Computed values

* MoNbAl<sub>6</sub> (space group C2/m): DFT-LDA avg. NN distance at the Mo site (12 neighbors) 2.758 angstrom
* MoFeB<sub>8</sub> (space group C2/m): GGA-PBE avg. NN distance at the Mo site (12 neighbors) 2.257 angstrom